Calculated properties

Q: What does MACE-MPA-0 (machine-learned potential) give for Al₅Co₂Ta (space group I4/mmm, No. 139)?
A: The formation energy is -0.4 eV per atom.

Q: What does rev-vdW-DF2 give for Ta₂PtS₂Se₄ (space group P3m1, No. 156)?
A: The formation energy is -0.5 eV per atom.